Computed values

A neutral O vacancy (site 3 of 3) in Sr3Ta2O7 in I4/mmm (24-atom cell, from the pure elements) was studied in PBEsol, where its defect formation energy equals 6.20 eV. A neutral H interstitial in BiRu3O6 in R3 (30-atom cell, from the pure elements) was studied in HSE06 (remark: doubtful: it includes the strain energy of another functional's geometry), where its defect formation energy equals 0.33 eV. A neutral Pd-site vacancy (VPd) in SrPd2ZnGa in I-4m2 (25-atom supercell, elemental reference states) was studied in r2SCAN+SOC (remark: doubtful: it includes the strain energy of another functional's geometry), where its defect formation energy equals 1.56 eV. Within SevenNet-l3i5 (machine-learned potential), a neutral Au-site vacancy (VAu) (site 5 of 5) in La2Au7Al3 in P2/m (24-atom supercell, elemental reference states) is found to have a defect formation energy of 0.88 eV. A neutral Ag-on-Au antisite in Au2AgAl in P4/mmm (32-atom cell, from the pure elements) was studied in r2SCAN, where its defect formation energy equals 0.34 eV. Within HSE06, a neutral Hg-on-Te antisite (site 5 of 5) in Cd4HgTe5 in Cm (30-atom cell, from the pure elements) (remark: doubtful: it includes the strain energy of another functional's geometry) is found to have a defect formation energy of 2.85 eV. Within r2SCAN+D3(BJ)-ATM+SOC, a neutral In-site vacancy (VIn) (site 3 of 4) in In6N5As in Cm (36-atom supercell, elemental reference states) (remark: doubtful: it includes the strain energy of another functional's geometry) is found to have a defect formation energy of 2.47 eV. A neutral As-site vacancy (VAs) (site 4 of 4) in InGa5P2As4 in Pmm2 (24-atom supercell, elemental reference states) was studied in PBEsol, where its defect formation energy equals 2.27 eV. Within HSE06, a neutral interstitial C atom (C_i) in PtCu6 in I4/mmm (35-atom simulation cell, Pt-rich chemical potentials) (remark: doubtful: it includes the strain energy of another functional's geometry) is found to have a defect formation energy of 2.06 eV. Within r2SCAN+SOC, a neutral Cu-site vacancy (VCu) (4-fold site) in Ca2Cu3ZnGe4 in P-4m2 (30-atom supercell, elemental reference states) (remark: doubtful: it includes the strain energy of another functional's geometry) is found to have a defect formation energy of 1.12 eV. Within r2SCAN, a neutral Au vacancy in Mg3Pt2Au in P4/mmm (54-atom cell, from the pure elements) (remark: doubtful) is found to have a defect formation energy of 1.03 eV. Within LDA, a neutral Zr vacancy in ZrCo5 in F-43m (24-atom cell, Co-rich) (remark: doubtful: it includes the strain energy of another functional's geometry) is found to have a defect formation energy of 5.37 eV. A neutral As-site vacancy (VAs) (9-fold site) in Zr2TiPdNi3As4 in P1 (33-atom supercell, elemental reference states) was studied in vdW-DF3-opt2 (remark: doubtful: it includes the strain energy of another functional's geometry), where its defect formation energy equals 3.01 eV. Within PBEsol, a neutral W-site vacancy (VW) (site 1 of 2) in W3Cr2N5 in P-6m2 (40-atom supercell, elemental reference states) is found to have a defect formation energy of -0.74 eV. Within PET-OMat-S+D3(BJ) (machine-learned potential), the neutral Se self-interstitial (Se_i) in ordered Sb2S0.5Se0.5Te2 in R3m (40-atom supercell, elemental reference states) is found to have a defect formation energy of 1.60 eV. A neutral Si-site vacancy (VSi) (site 2 of 5) in ordered Sn0.25Si1.25Ge0.5C in Pm (24-atom supercell, elemental reference states) was studied in mBEEF (remark: doubtful: it includes the strain energy of another functional's geometry), where its defect formation energy equals 0.06 eV. Within MS-PBEl, a neutral O vacancy (next to 2 Mg) in MgAc2O4 in I4/mmm (35-atom cell, from the pure elements) (remark: doubtful: it includes the strain energy of another functional's geometry) is found to have a defect formation energy of 5.96 eV. A neutral Zr antisite on the As site (ZrAs) (6-fold site) in ordered Zr0.5Ti0.5As in R3m (28-atom supercell, elemental reference states) was studied in PBEsol, where its defect formation energy equals 5.00 eV. Within LDA, a neutral Pb-site vacancy (VPb) in PbPdO2 in Imma (32-atom supercell, elemental reference states) (remark: doubtful: it includes the strain energy of another functional's geometry) is found to have a defect formation energy of 3.65 eV. A neutral Mo-site vacancy (VMo) in Ta2MoN3 in P-62m (36-atom supercell, elemental reference states) was studied in LDA (remark: doubtful: it includes the strain energy of another functional's geometry), where its defect formation energy equals 1.03 eV. Within MACE-MPA-0 (machine-learned potential), a neutral Te vacancy (site 1 of 2) in Y8CGe3Te4 in R-3m (32-atom cell, from the pure elements) is found to have a defect formation energy of 2.87 eV. Within HSE06, a neutral In antisite on the As site (InAs) (site 2 of 3) in ordered In0.125Ga0.875P0.625As0.375 in Cm (32-atom supercell, elemental reference states) (remark: doubtful: it includes the strain energy of another functional's geometry) is found to have a defect formation energy of 2.97 eV. Within r2SCAN, a neutral Pb-on-S antisite (site 3 of 3) in Pb7S3SeTe3 in Cm (42-atom cell, from the pure elements) is found to have a defect formation energy of 2.99 eV. Within r2SCAN, a neutral P-site vacancy (VP) (next to 1 Al and 3 In) in ordered In0.6Al0.4P0.6Sb0.4 in Cm (30-atom supercell, elemental reference states) is found to have a defect formation energy of 3.17 eV.